compound; space group; system; theory; remark; maximum site-projected spin moment [Bohr magnetons]
Rb2AgHoF6; I4/m; -; PBEsol; -; 3.830
lithium rhenium iodide Li2ReI6; P-31m; -; HSE06; not the ground state; 2.434
rubidium sodium manganese hydride Rb2NaMnH6; P-3m1; -; BLYP; -; 1.546
NbCoSi; F-43m; on the lattice of MoCoSi; WC; -; 0.000
sodium manganese bismuth oxide Na3Mn2BiO6; C2/m; at 10 GPa; r²SCAN+rVV10; -; 3.610
BaEuCu2Se2F2; P4mm; +2% biaxial strain in the (001) plane; r2SCAN; -; 6.568
iron zinc lead oxide FeZnPb2O6; R3; on the lattice of FeZnSn2O6; HSE06; -; 4.082
strontium cobalt oxide SrCo3O4; Cmmm; -; r2SCAN; -; 2.335